First-principles data

According to GGA-PBEsol, Ga2HfO5 (Cmcm) has an onset of the high-absorption region (α ≥ 10/μm) of 4.662 eV, a spectral reflectance at 589 nm of 12.56 %, a real refractive index (589 nm) of 2.098, an extinction coefficient at 589 nm of 0.000, a real refractive index (193 nm) of 2.314 and an extinction coefficient at 193 nm of 0.978. According to GGA-PBEsol, hexagonal ordered Ti2Sn0.5Si0.5N (No. 187) has an elastic stiffness c33 of 306.8 GPa, an elastic stiffness c44 of 124.7 GPa, a Poisson's ratio ν_H in the Hill approximation of 0.271, a polycrystalline P-wave velocity of 7.130 km/s, a polycrystalline transverse sound velocity of 3.995 km/s and a θ_D from elastic constants of 562.5 K. According to PBEsol+SOC, orthorhombic V-Fe-Ir compound VFeIr2 (No. 47) has a DOS near E_F (about ±0.2 eV) of 1.059 states/eV per atom, a largest local spin magnetic moment μ_spin of 2.563 μ_B and a largest single-atom μ_orb (magnitude) of 0.096 μ_B. According to rev-vdW-DF2, trigonal V2TiSSe5 (No. 156) has a formation energy from the elements of -0.90 eV per atom. At the GGA-PBEsol level, SbInO3 (Pnma) shows a formation energy from the elements of -1.45 eV per atom. According to r²SCAN, trigonal Nb3Si5C8 (No. 156) has an average volume per atom of 11.8 Å³ per atom. According to r²SCAN, hexagonal ordered BaCuP0.5As0.5 (No. 187) (ε_biax = +1.5% in the (10-10) plane) has a theoretical band gap of 0.00 eV. At the BEEF-vdW level, hexagonal ordered Ta0.5Nb0.5Pd3 (No. 187) shows a DOS near E_F (about ±0.2 eV) of 0.531 states/eV per atom. At the GGA-PBEsol level, cubic Ti-Ga compound TiGa3 (No. 221) (using the TiAl3 cell parameters) shows a DOS near E_F (about ±0.2 eV) of 0.574 states/eV per atom and an average Fermi velocity of 5.366 10⁵ m/s. According to rev-vdW-DF2, triclinic VSeSN3Cl2 (No. 2) has a formation energy from the elements of -0.30 eV per atom. At the HSE level, monoclinic ordered LaTa0.5Nb0.5O4 (No. 5) ((100) in-plane biaxial strain of +1.6%, no out-of-plane cell relaxation) (remark: doubtful) shows an electron effective mass m* of 1.11 m_e. At the r²SCAN level, orthorhombic ordered LaCd3Si0.5Ge0.5 (No. 38) shows an average volume per atom of 23.7 Å³ per atom.